Formula  Space group  System  Functional  Remark  Result  experiment
Ga5As3Se3  Pmm2  point defect Hg_Ga (next to 3 As and 1 Se), 1 in 30  HSE06 hybrid DFT  doubtful: the run may have ended in a false, metastable or unconverged electronic or spin state  theoretical maximum gap around the Fermi energy 1.341 eV; theoretical occupied-unoccupied gap 0.000 eV  undoped Ga2.5As1.5Se1.5 (alloy, sphalerite, F-43m): band gap = 1.6 eV (conductivity and Hall vs temperature)
Mo4Se2STe5  Cm  -  DFT-LDA  doubtful: it includes the strain energy of another functional's geometry  formation energy from the elements -0.47 eV/atom  -
SrH2PbO2Br2  Cm  -  DFT-LDA  doubtful: it includes the strain energy of another functional's geometry  formation energy from the elements -1.79 eV/atom  -
PdSr3Ba2 (100)  Immm  11.0 Å film  r2SCAN meta-GGA  -  surface energy per unit area 0.47 J m⁻²  -
Ga3P2As  C2/m  neutral point defect v_Ga (next to 1 Ga and 3 P), 36-atom cell, from the pure elements  DFT (PBEsol)  -  energy of formation 2.92 eV  -
SrZn11  I41/amd  Cd substituting for Zn (site 1 of 3), 1 in 22  r2SCAN meta-GGA  -  cell length a 10.66 angstrom; c-axis length 6.839 angstrom; avg. dopant–NN distance (12 neighbors) 2.893 angstrom; volume change per atom 1.738 %  -
SnPd2 (10-10)  P-62m  19.2 Å film  HSE06 hybrid DFT  -  D(E) averaged from about 0.2 eV below to about 0.2 eV above EF 0.237 states/eV per atom  -
W2Ta6Ca6N15Cl  R3m  -  r2SCAN meta-GGA  -  cell length a 6.299 angstrom; c-axis length 34.13 angstrom  -